Calculated properties

monoclinic Pb₃Ti₂SnO₉ (Cm), under uniaxial strain of -3% in the [001] direction by HSEsol => theoretical band gap 3.47 eV
orthorhombic C₂Cl₄N₃P (Cmcm), under 2 GPa by evGW0@PBEsol => theoretical band gap 5.93 eV
Fe2CoNiB4 (Cm) by TM => theoretical band gap 0.00 eV
monoclinic Sc₄SnPTe₂ (P2/m) by HSE06 => theoretical band gap 0.00 eV
rhombohedral CuSnBi (R3̄m), under 3 GPa by HSE06 => theoretical band gap 0.00 eV
monoclinic Ru₂As₃P (Pm), ε_biax = +1.2% in the (001) plane by HSE06 => theoretical band gap 0.84 eV
Nb2MoReSe8 (P3m1), -3% biaxial strain in the (0001) plane, other dimensions held by SCAN+rVV10 => theoretical band gap 0.00 eV
Cr2FeN (P63/mmc) by PBEsol => theoretical band gap 0.00 eV